According to r2SCAN, Sn4Cd2Te3S3 in Amm2 has a density of 5.923 g/cm³, a mean distance to the nearest neighbour of 2.798 Å, a lattice constant a of 6.087 Å, a lattice constant b of 6.085 Å, a lattice constant c of 17.84 Å and a mean distance from S to its 6 nearest neighbours of 2.979 Å.
At the PBEsol level, SrRu2O6 in P-31m shows an extinction coefficient at 589 nm of 0.166, a refractive index at 193 nm of 2.371 and an extinction coefficient at 193 nm of 1.357.